orthorhombic Li2Al2GeP4 [I222, no. 23]
functional: r2SCAN
net magnetic moment μ: 0.00 Bohr magnetons per atom